Computed values

rVV10 predicts that a neutral vacant Bi site (VBi) (site 2 of 3) in Bi3SbSeTe5 (Cm) (30-atom simulation cell) (remark: doubtful) has a total spin moment m_s of the cell of 0.409 μB and a largest atomic spin magnetic moment of 0.095 μB.

r²SCAN predicts that a neutral vacant S site (Va_S) (4-fold site) in cobalt vanadium sulfide (CoVS3) (P21/m) (30 atoms per supercell, pure elements as reference) (remark: doubtful: it includes the strain energy of another functional's geometry) has an E_f of 1.73 eV.

MACE-MPA-0 (machine-learned potential) predicts that Br substituting for Se (site 2 of 2) in 4Hb-TaSe2 (P63/mmc) (1 in 32) (remark: doubtful: it includes the strain energy of another functional's geometry) has a substitution energy of 0.00 eV.

r²SCAN gives a substitutional Pt impurity (PtNb) in Nb (sublattice concentration 1/32) a lattice parameter along the a axis of 3.294 Å, an average distance from the impurity site to the 8 nearest atoms of 2.851 Å and a ΔV_atom/V_atom of -0.937 %.

As measured, AlN (P63mc) has a shear modulus of 130 GPa. As measured, AlN (phase not stated) has a Young's modulus of 310 GPa (ceramic, liquid-phase sintered). vdW-DF-cx predicts that aluminum nitride (AlN) (P42/mnm) has a G_Hill of 89.76 GPa, an E_VRH of 230.7 GPa, a C11 of 237.0 GPa, a C12 of 142.1 GPa, a C13 of 122.7 GPa and a C33 of 385.2 GPa.

PBEsol gives silver bismuth oxide (Ag5Bi2O6) (P-31m) an average DOS within approximately ±0.4 eV of the Fermi level of 0.294 states/eV per atom.

r²SCAN predicts that BaIr2PdGa4 (R-3m) (remark: doubtful) has an average DOS within approximately ±0.4 eV of the Fermi level of 0.355 states/eV per atom.

HSE06 gives an As dopant on a P site (AsP) in barium strontium palladium phosphide (BaSrPd2P2) (P-3m1) (sublattice concentration 1/8) a substitution energy of 0.00 eV.